Computed values

A C atom (bonded to 2 C and O, and to Al of the surface) of intact adsorbed hexafluoroacetylacetone (enol) on Al(111) (clean surface) (coverage 0.91 per nm²) was studied in RPBE ΔSCF on r2SCAN+rVV10 geometries (remark: its lab check passed, but had no case like this), where its C 1s core-level binding energy relative to E_F (calibrated against one experimental peak) equals 286.07 eV.
A C atom (in a molecule with no bond to the surface; bonded to 3 H and Si; one of 3 alike) of intact adsorbed SiMe3(NEt2) on amorphous Al2O3 bearing 7.2 OH groups per square nanometer (coverage 0.90 per nm²) was studied in r2SCAN ΔSCF on r2SCAN+rVV10 geometries (remark: its lab check passed, but had no case like this; one small patch, and a learned potential made the glass; the surface is metastable, as it has a lower form), where its BE(C 1s) relative to E_vac of the surface prior to adsorption (single-line experimental calibration) equals 289.22 eV.
A C atom (in C6H18N3Ti; bonded to 3 H and N; one of 6 alike) of the adsorbed product of the step Ti(NMe2)4 → Ti(NMe2)3* + NMe2* on Co(0001) (clean surface) (coverage 1.19 per nm²) was studied in r2SCAN ΔSCF on r2SCAN+rVV10 geometries (remark: its lab check passed, but had no case like this; the product may have lower forms; the hole is probably overscreened in this small cell; a charge-transfer final state, so the main line may lie higher), where its C 1s core-level binding energy relative to E_F (calibrated against one experimental peak) equals 286.06 eV.
A C atom (bonded to H and 2 C; one of 5 alike) of intact adsorbed aniline on monoclinic HfO2(001) hydroxylated to 7.6 bridged OH groups/nm² (coverage 0.95 per nm²) was studied in HSE06 ΔSCF on r2SCAN+rVV10 geometries (remark: its lab check passed, but had no case like this), where its BE(C 1s) relative to E_vac of the surface prior to adsorption (single-line experimental calibration) equals 289.95 eV.
Within PBEsol ΔSCF on r2SCAN+rVV10 geometries, a C atom (in C3H9NOZr; bonded to 2 H, N and C) of the adsorbed product of the step (O)2Zr(NEtMe)2* + H2O → (O)2Zr(NEtMe)(OH)* + HNEtMe (earlier: Zr(NEtMe)4 binds at O-H and loses NEtMe as HNEtMe, then the grafted group loses NEtMe as HNEtMe to another O-H) on hydroxylated monoclinic ZrO2(-111), with 4.5 bridging OH per nm² (coverage 0.75 per nm²) (remark: its lab check passed, but had no case like this; the product may have lower forms) is found to have a BE(C 1s) relative to E_vac of the surface prior to adsorption (single-line experimental calibration) of 290.33 eV.
A C atom (bonded to 3 H and Al; one of 2 alike) of intact adsorbed AlMe2(OiPr) on p(2×2) asymmetric-dimer reconstruction of clean Ge(100) (coverage 0.78 per nm²) was studied in PBEsol ΔSCF on r2SCAN+rVV10 geometries (remark: its lab check passed, but had no case like this), where its BE(C 1s) relative to E_vac of the surface prior to adsorption (single-line experimental calibration) equals 288.03 eV.
Within r2SCAN ΔSCF on r2SCAN+rVV10 geometries, a C atom (bonded to H, N and C; one of 2 alike) of intact adsorbed pyridine on hydroxyl-covered anatase TiO2(001) with a terminal OH density of 4.7 × 10¹⁴ cm⁻² (coverage 0.78 per nm²) (remark: the real surface's full reconstruction is left out) is found to have a BE(C 1s) relative to E_vac of the surface prior to adsorption (single-line experimental calibration) of 291.22 eV.
A C atom (bonded to H and 2 C) of intact adsorbed RuCp2 on β-Si3N4 (0001) surface without adsorbates (coverage 0.67 per nm²) was studied in HSE06 ΔSCF on r2SCAN+rVV10 geometries (remark: its lab check passed, but had no case like this; the surface is metastable, as it has a lower form; partly dissociated, with a bond stretched by over 18%; less sure, as electrons probably drifted into a level that the hole pulls down), where its BE(C 1s) relative to E_vac of the surface prior to adsorption (single-line experimental calibration) equals 290.16 eV.
Within RPBE ΔSCF on r2SCAN+rVV10 geometries, a C atom (bonded to 2 H, N and C; one of 6 alike) of intact adsorbed Ta(NtBu)(NEt2)3 on TiSi2(001) (Strukturbericht C54, clean surface) (coverage 0.64 per nm²) (remark: its lab check passed, but had no case like this; the thin slab distorts; the surface is metastable, as it has a lower form; partly dissociated, with a bond stretched by over 18%; at best metastable, as a reacted form is lower; a bond of the surface opens) is found to have a C 1s core-level binding energy relative to E_F (calibrated against one experimental peak) of 285.57 eV.
Within HSE06 ΔSCF on r2SCAN+rVV10 geometries, a C atom (in C5H7O2, which has no bond to the surface; bonded to 3 H and C; one of 2 alike) of reacted acetylacetone (enol) (split into C5H7O2 (with no bond to the surface) and H (on O)) on hydroxylated MgO(111), with 13.1 bridging OH per nm² (coverage 1.09 per nm²) (remark: other products may be lower) is found to have a BE(C 1s) relative to E_vac of the surface prior to adsorption (single-line experimental calibration) of 288.68 eV.
A C atom (bonded to 2 H, N and C; one of 4 alike) of intact adsorbed Zr(NEtMe)4 on dried amorphous SiO2, with strained, exposed Si and 1.4 free OH per nm² (coverage 0.69 per nm²) was studied in HSE06 ΔSCF on r2SCAN+rVV10 geometries (remark: its lab check passed, but had no case like this; one small patch, and a learned potential made the glass; the surface is metastable, as it has a lower form; at best metastable, as a reacted form is lower), where its BE(C 1s) relative to E_vac of the surface prior to adsorption (single-line experimental calibration) equals 291.22 eV.
A C atom (in C2H5Zn; bonded to 3 H and C) of reacted ZnEt2 (split into C2H5ClZn (with Cl from the slab, on Cl) and C2H5 (on Ge)) on Si0.5Ge0.5(100)-(2×1), with one Cl on each dimer atom (coverage 0.82 per nm²) was studied in HSE06 ΔSCF on r2SCAN+rVV10 geometries (remark: its lab check passed, but had no case like this; one random arrangement of the alloy; other products may be lower), where its BE(C 1s) relative to E_vac of the surface prior to adsorption (single-line experimental calibration) equals 289.92 eV.
A C atom (in C3H9Si; bonded to 3 H and Si; C-Si 1.86 Å; one of 2 alike) of reacted SiMe3Cl (split into C3H9Si (on O) and Cl (on Zn)) on bare (10-10) facet of hexagonal wurtzite ZnO (coverage 0.75 per nm²) was studied in HSE06 ΔSCF on r2SCAN+rVV10 geometries (remark: its lab check passed, but had no case like this; other products may be lower), where its BE(C 1s) relative to E_vac of the surface prior to adsorption (single-line experimental calibration) equals 289.17 eV.
Within PBEsol ΔSCF on r2SCAN+rVV10 geometries, a C atom (bonded to 3 H and B, and to Ni of the surface) of intact adsorbed BMe3 on clean NiSi(010) (Pnma setting, b the shortest axis) (coverage 0.89 per nm²) (remark: its lab check passed, but had no case like this; the thin slab distorts; the surface is metastable, as it has a lower form) is found to have a C 1s core-level binding energy relative to E_F (calibrated against one experimental peak) of 284.10 eV.
Within PBEsol ΔSCF on r2SCAN+rVV10 geometries, a C atom (bonded to 2 H, O and C; C-O 1.47 Å, C-C 1.51 Å; one of 2 alike) of intact adsorbed Si(OEt)4 on 0.5 ML O(3-fold hollow)/Mo(110)-(2×1) (coverage 0.89 per nm²) (remark: its lab check passed, but had no case like this; at best metastable, as a reacted form is lower) is found to have a C 1s core-level binding energy relative to E_F (calibrated against one experimental peak) of 286.33 eV.
Within r2SCAN ΔSCF on r2SCAN+rVV10 geometries, a C atom (in C2H5Al; bonded to 2 H and Al, and to 2 Ta of the surface) of reacted AlMe2Cl (split into C2H5Al (on Ta), H (on Ta) and Cl (on Ta)) on Ta(110) (clean surface) (coverage 0.81 per nm²) (remark: its lab check passed, but had no case like this; other products may be lower) is found to have a C 1s core-level binding energy relative to E_F (calibrated against one experimental peak) of 283.14 eV.
Within PBEsol ΔSCF on r2SCAN+rVV10 geometries, a C atom (bonded to H and 2 C, and to W of the surface; one of 4 alike) of intact adsorbed MgCp2 on W(110) (clean surface) (coverage 0.88 per nm²) (remark: its lab check passed, but had no case like this; partly dissociated, with a bond stretched by over 18%) is found to have a C 1s core-level binding energy relative to E_F (calibrated against one experimental peak) of 283.93 eV.
Within PBEsol ΔSCF on r2SCAN+rVV10 geometries, a C atom (in C5O5W; bonded to O and W; C-O 1.14 Å, C-W 2.05 Å) of the adsorbed product of the step W(CO)6 → W(CO)5* + CO* on bare Pt(111) (coverage 0.94 per nm²) (remark: its lab check passed, but had no case like this; the program warned about the relaxation's electronic state; the product may have lower forms) is found to have a C 1s core-level binding energy relative to E_F (calibrated against one experimental peak) of 285.66 eV.
Within HSE06 ΔSCF on r2SCAN+rVV10 geometries, a C atom (in C8H21N2Si; bonded to N and 3 C; one of 2 alike) of reacted SiH2(NHtBu)2 (split into C8H21N2Si (on Cu and O) and OH (with O from the slab, with no bond to the surface)) on clean Cu2O(111) slab (coverage 0.81 per nm²) (remark: its lab check passed, but had no case like this; another termination may be more stable; the surface is metastable, as it has a lower form; includes a rearrangement of the slab; other products may be lower) is found to have a BE(C 1s) relative to E_vac of the surface prior to adsorption (single-line experimental calibration) of 291.74 eV.
A C atom (bonded to H and 2 C, and to Ga of the surface; one of 2 alike) of intact adsorbed MgCp2 on bare GaN(10-10) (coverage 1.01 per nm²) was studied in HSE06 ΔSCF on r2SCAN+rVV10 geometries (remark: its lab check passed, but had no case like this; partly dissociated, with a bond stretched by over 18%), where its BE(C 1s) relative to E_vac of the surface prior to adsorption (single-line experimental calibration) equals 289.33 eV.
Within RPBE ΔSCF on r2SCAN+rVV10 geometries, a C atom (bonded to 2 H, C and S; one of 2 alike) of intact adsorbed Et2S on bare Cu(111) (coverage 1.14 per nm²) (remark: its lab check passed, but had no case like this) is found to have a C 1s core-level binding energy relative to E_F (calibrated against one experimental peak) of 285.40 eV.
Within r2SCAN ΔSCF on r2SCAN+rVV10 geometries, a C atom (in C4H12NSi; bonded to 3 H and Si; one of 2 alike) of reacted SiMe3(NMe2) (split into C4H12NSi (on C) and CH3 (on C)) on clean diamond(100)-(2×1) surface with symmetric dimers (coverage 0.99 per nm²) (remark: its lab check passed, but had no case like this; other products may be lower) is found to have a BE(C 1s) relative to E_vac of the surface prior to adsorption (single-line experimental calibration) of 289.81 eV, an E_B(C 1s) − E_B(substrate C 1s) of -1.15 eV, an initial-state contribution to the C 1s core-level shift relative to the substrate peak of -2.06 eV and a final-state term of ΔE_B(C 1s) relative to the substrate peak of 0.91 eV.
Within RPBE ΔSCF on r2SCAN+rVV10 geometries, a C atom (bonded to O, and to N of the surface) of intact adsorbed CO on NH/TiN(111) (1 ML, bulk-continuation N sites) (coverage 1.08 per nm²) (remark: its lab check passed, but had no case like this; an idealized termination; a bond of the surface opens) is found to have a C 1s core-level binding energy relative to E_F (calibrated against one experimental peak) of 287.62 eV.
A C atom (in C9H17N2Zr; bonded to H, 2 C and Zr; one of 5 alike) of the adsorbed product of the step O-H* + ZrCp(NMe2)3 → O-Zr(C5H5)(NMe2)2* + HNMe2 on hydroxylated bixbyite In2O3(111), with 3.4 bridging OH per nm² (coverage 0.56 per nm²) was studied in PBEsol ΔSCF on r2SCAN+rVV10 geometries (remark: its lab check passed, but had no case like this; the product may have lower forms), where its BE(C 1s) relative to E_vac of the surface prior to adsorption (single-line experimental calibration) equals 289.53 eV.
Within HSE06 ΔSCF on r2SCAN+rVV10 geometries, a C atom (bonded to 3 H and N; one of 6 alike) of intact adsorbed In(NMe2)3 on amorphous InGaZnO4 bearing 6.9 OH groups per square nanometer (coverage 0.86 per nm²) (remark: its lab check passed, but had no case like this; one small patch, and a learned potential made the glass; the surface is metastable, as it has a lower form) is found to have a BE(C 1s) relative to E_vac of the surface prior to adsorption (single-line experimental calibration) of 290.74 eV.
A C atom (bonded to H and 2 C; one of 5 alike) of intact adsorbed aniline on bare zinc-blende ZnS(110) (coverage 0.82 per nm²) was studied in HSE06 ΔSCF on r2SCAN+rVV10 geometries (remark: its lab check passed, but had no case like this), where its BE(C 1s) relative to E_vac of the surface prior to adsorption (single-line experimental calibration) equals 290.20 eV.